CuNiF7 [P-1]; r2SCAN; E_compound − E_competing phases: 52 meV per atom